Computed values

Compound; Space group; Case; Functional; Density of states within about 0.2 eV of the Fermi level [states/eV per atom]; Spin polarisation near the Fermi level [%]; Largest spin moment on one atom [μB]
Ru-Co-Ga compound RuCoGa2; No. 225; (110) face, 6.2 Å film; r2SCAN; 0.530; -6.06; 1.622